First-principles data

rhombohedral CaPtAl$_4$Ge$_2$ (R$\bar{3}$m) by r²SCAN -> wavelength (dip in reflectance) 610 nm, reflectance (dip in reflectance) 37 %
tetragonal Nb$_2$ZnIn (P4/mmm) by r²SCAN -> states at the Fermi level 0.36 per eV per atom